r2SCAN meta-GGA gives the point defect H$_{\mathrm{i}}$ in W$_2$MoGeSi$_5$ [I4mm, tetragonal] (remark: in a cell of 36 atoms) a binding energy of a single interstitial H atom of -1.38 eV and an excess volume of the cell with one added H atom over the pristine cell of 3.1 Å^3. r2SCAN meta-GGA gives the point defect H$_{\mathrm{i}}$ in Ta$_7$MoN$_8$ [P-62m, hexagonal] a binding energy of a single interstitial H atom of -0.94 eV, an excess volume of the cell with one added H atom over the pristine cell of 1.8 Å^3 and a net cell magnetic moment change ΔM for one added H atom of 0.00 Bohr magnetons. r2SCAN meta-GGA predicts that interstitial H in Ac2InAlO6 [R-3] has a binding energy of a single interstitial H atom of -3.05 eV, an excess volume of the cell with one added H atom over the pristine cell of 4.8 Å^3 and a net cell magnetic moment change ΔM for one added H atom of 1 Bohr magnetons. r2SCAN meta-GGA predicts that the point defect H$_{\mathrm{i}}$ in orthorhombic SrZrO$_3$ [Pnma, orthorhombic] (remark: may include the filling of a band) has a binding energy of a single interstitial H atom of -2.53 eV.